Calculated properties

amorphous Al61Nb39 oxide | r2SCAN with HSE06's shift (remark: a learned potential made the glass) | calculated Tauc gap: 4.26 eV | refractive index at 633 nm: 1.932
amorphous Si76Y16Ti8 oxynitride with 17% N | a learned potential | density: 2.919 g/cm³ | number density: 72.54 atoms/nm³ | mean coordination of the cations: 4.412